{"formula": "Ga2V3S6", "sg": "P-3m1, #164", "xc": "r²SCAN", "K0 [GPa]": 36}